Calculated properties

| crystal | symmetry | system | theory | remark | magnetic-ion contribution to the states at the poorer edge of that gap [%] |
|---|---|---|---|---|---|
| FeScO2 | R-3m | double counting: following, kelvin: 600 | PBEsol+DMFT at 600 K | - | 71 |
| MnSiO3 | C2/c | - | PBEsol+DMFT at 600 K | - | 0.0 |
| Cs2MnCl5 | P4/mmm | double counting: following, kelvin: 600 | PBEsol+DMFT at 600 K | - | 42 |
| orthorhombic LaFeO3 | Pnma | - | PBEsol+DMFT at 600 K | - | 38 |
| orthorhombic ErCrO3 | - | - | PBEsol+DMFT at 600 K | 4f levels left out | 78 |
| Ba2FeO4 | Cmce | double counting: following, kelvin: 600 | PBEsol+DMFT at 600 K | - | 45 |
| Cs2VCl5 | P4/mmm | double counting: following, kelvin: 600 | PBEsol+DMFT at 600 K | - | 82 |
| NiTc2O6 | P42/mnm | double counting: following, kelvin: 600 | PBEsol+DMFT at 600 K | - | 0.0 |